First-principles data

a metal-ferroelectric-metal stack of (001)-oriented Pca2_1 HfO2 and Si-terminated WSi2(001) at zero bias (8 cation planes thick, tetragonal WSi2 strained to fit the film, abrupt single-domain model, polarization counted from cubic fluorite, polarized from bottom to top, with one O moved from the film's outermost layer into the electrode at the bottom interface, one per 52 Å², neutral cell) was studied in r2SCAN+rVV10 (remark: not checked against measurements), where its distance from the emptied site to the nearest W (after relaxation) equals 2.38 Å, its distance from the emptied site to the nearest Si (after relaxation) equals 2.21 Å, its distance from the emptied site to the nearest O (after relaxation) equals 2.53 Å, its distance from the emptied site to the nearest Hf (after relaxation) equals 2.34 Å, its distance from the moved O to the nearest W (after relaxation) equals 2.11 Å and its distance from the moved O to the nearest Si (after relaxation) equals 1.81 Å.